DFT results

Calculations on the MgC2 (100) surface (P4_2/mnm) (film 11.8 angstroms in thickness) with HSE06 hybrid DFT yield a theoretical smallest direct gap of 3.931 eV.
Calculations on the (010) surface of BiInSe3 (Pnma) (8.2 Å film) with HSE06 hybrid DFT yield a theoretical smallest direct gap of 2.248 eV.
Calculations on the (010) surface of CdHg4S5 (Cm) (4.2 Å film) with HSEsol yield a theoretical smallest direct gap of 2.188 eV.
Calculations on the InGa4As4Sb (010) surface (Cm) (film 8.2 angstroms in thickness) with HSE06 hybrid DFT yield a theoretical smallest direct gap of 1.721 eV.
Calculations on the MgCdHg2Te4 (11-20) surface (R3m) (film 11.5 angstroms in thickness) with DFT (PBEsol) yield a theoretical smallest direct gap of 0.923 eV.
Calculations on the Pb2CdS3 (100) surface (Imm2) (film 4.2 angstroms in thickness) with HISS yield a theoretical smallest direct gap of 2.881 eV.
Calculations on YClBr2 (C2/m) with DFT-LDA yield a theoretical smallest direct gap of 3.675 eV.
With r²SCAN+rVV10, we obtain for the SrIn2SnO6 (11-20) surface (R-3) (film 5.5 angstroms in thickness) a theoretical smallest direct gap of 2.387 eV.
Calculations on LiCN4H2O (P-1) with HSE12 yield a theoretical smallest direct gap of 6.217 eV.
Calculations on the Cs2ZnSnTe4 (100) surface (I-42m) (film 18.0 angstroms in thickness) with HSE12s+SOC yield a theoretical smallest direct gap of 1.617 eV.
With DFT (PBEsol), we obtain for the Mg8SiSn3 (111) surface (Pm-3m) (film 7.7 angstroms in thickness) a theoretical smallest direct gap of 0.422 eV.
Calculations on the Ag6TeO6 (11-20) surface (R-3) (film 10.3 angstroms in thickness) with HSE03 yield a theoretical smallest direct gap of 1.307 eV.
With sX-LDA, we obtain for the Zn5S3Se2 (010) surface (Imm2) (film 9.7 angstroms in thickness) a theoretical smallest direct gap of 2.828 eV.
Calculations on the Cs3AuGe4 (001) surface (Pmmn) (film 12.2 angstroms in thickness) with r²SCAN+D3(BJ)-ATM yield a theoretical smallest direct gap of 0.652 eV.
Calculations on a sheet of Ag2BrI (P63mc) (1 layer) with PBE0@PBE yield a theoretical smallest direct gap of 3.484 eV.
Calculations on HgZn2Te3 (I-4m2) with HSE06 hybrid DFT yield a theoretical smallest direct gap of 1.265 eV.
With HSE06 hybrid DFT, we obtain for the Cu2HfS3 (110) surface (C2/m) (film 7.2 angstroms in thickness) a theoretical smallest direct gap of 2.096 eV.
With HSE06 hybrid DFT, we obtain for the (100) surface of Rb2CdSnTe4 (I-42m) (8.8 Å film) a theoretical smallest direct gap of 2.184 eV.
With HSE06 hybrid DFT, we obtain for Ga3Al2As4Sb (Cm) a theoretical smallest direct gap of 1.501 eV.
Calculations on the CuGe2As3 (010) surface (Cc) (film 11.9 angstroms in thickness) with HSE06 hybrid DFT (remark: doubtful: the gap is so narrow that the bands may be crossed or inverted) yield a theoretical smallest direct gap of 0.556 eV.
Calculations on AsS2 (C2) with HISS yield a theoretical smallest direct gap of 3.527 eV and a hole mass (harmonic mean over directions) of 0.752 m_e.
With HSE06 hybrid DFT, we obtain for an isolated sheet of InSbS4 (P2/m) (2-layer slab) a theoretical smallest direct gap of 1.573 eV.
With r2SCAN meta-GGA, we obtain for Zn2Sn2GeO8 (C2/m) a theoretical smallest direct gap of 2.355 eV.
Calculations on a (101) slab of Ca3W2N6 (thickness ≈ 8 Å, indices referred to the ordered cell) with DFT (PBEsol) yield a theoretical smallest direct gap of 0.967 eV.